Simulation summary

At the transition-state theory with Eckart tunneling on r2SCAN-D4//ωB97X-D3(BJ) level, the gas-phase reaction between HfF<sub>4</sub> and SiH<sub>2</sub> yielding the insertion product Hf(SiH<sub>2</sub>F)F<sub>3</sub> (remark: the same calculation in ωB97M-V missed its lab check on rates; in ωB97M-V at 300 °C it's limited by collisions, so only an upper bound; overstated, as the saddle lies below the reactants; may be far slower at low pressure) shows a log₁₀[k<sub>∞</sub>(100 °C)/(cm³ molec⁻¹ s⁻¹)] of -9.4, a log₁₀[k<sub>∞</sub>(200 °C)/(cm³ molec⁻¹ s⁻¹)] of -9.3, a log₁₀[k<sub>∞</sub>(300 °C)/(cm³ molec⁻¹ s⁻¹)] of -9.3 and a log₁₀[k<sub>∞</sub>(400 °C)/(cm³ molec⁻¹ s⁻¹)] of -9.2.

According to harmonic transition-state theory on r2SCAN+rVV10//rev-vdW-DF2, CH<sub>3</sub>CH<sub>2</sub>CHC(a) → CH<sub>2</sub>CH<sub>2</sub>CHC(a) + H(a) on the Rh(211) facet (remark: the same calculation in rev-vdW-DF2 missed its lab check on barriers; the slab's lower magnetic state isn't used) has a base-10 logarithm of the forward reaction rate constant in s⁻¹ at 200 °C of 7.6, a base-10 logarithm of the forward reaction rate constant in s⁻¹ at 300 °C of 8.4, a base-10 logarithm of the forward reaction rate constant in s⁻¹ at 400 °C of 8.9 and a log10(k<sub>rev</sub>/s⁻¹) at 300 °C, per site at unit coverages of 6.6.

At the r2SCAN molecular dynamics level, one impact of a neutral 35 eV Ar atom on bare (110) face of W (incident along the normal, aimed at a point 0.1 Å from the highest W atom, on a line that passes 0.10 Å from W at the top and 1.48 Å from W 2.1 Å below the top, slab at 0 K, at the moment of the greatest force on the projectile) (remark: one trajectory, not a mean) shows a F<sub>net</sub> on the projectile of 109.3 eV/Å, an instantaneous distance of the projectile from the nearest tungsten atom of 1.43 angstrom, a projectile depth below the topmost host atom (negative if above) of -1.36 angstrom and a kinetic energy (KE) of the impinging particle of 0.30 eV.

According to transition-state theory with Eckart tunneling on PBE0-D3(BJ)//ωB97X-D3(BJ), the abstraction reaction SiH<sub>4</sub> + O → SiH<sub>3</sub> + OH in the gas phase (remark: a structure keeps a stray imaginary mode) has a log₁₀[k<sub>∞</sub>(100 °C)/(cm³ molec⁻¹ s⁻¹)] of -9.5, a log₁₀[k<sub>∞</sub>(200 °C)/(cm³ molec⁻¹ s⁻¹)] of -9.6, a log₁₀[k<sub>∞</sub>(300 °C)/(cm³ molec⁻¹ s⁻¹)] of -9.7 and a log₁₀[k<sub>∞</sub>(400 °C)/(cm³ molec⁻¹ s⁻¹)] of -9.7.